Simulation summary

formula; case; theory; remark; work function of the bare surface [eV]
bare Ir(111); ordered monolayer of the phosphonic acid C11H26NO3P (R-PO(OH)2 → RPO3H* + ½ H2, R = 11-aminoundecyl), 4.49 molecules per nm², 2 per cell; optB88-vdW on rev-vdW-DF2 geometries; "not checked against measurements; noisy by about 0.05 eV"; 5.77